{"formula": "C7H9NO2S", "sg": "P1", "xc": "DD-RSH-CAM", "computed band gap [eV]": 7.17}